Computed values

At the HSE06 on r²SCAN geometries level, an In atom (bonded to 4 O at 2.01 to 2.11 Å) in InGaZnO₄ in a low-density amorphous state at 5.24 g/cm³ (pristine, quenched model 4) (remark: such values missed their lab check, which had only other elements; a learned potential made the glass; the sign means little, as η is near 1) shows a ¹¹⁵In quadrupole coupling C_Q (eQV_zz/h) of 307 MHz.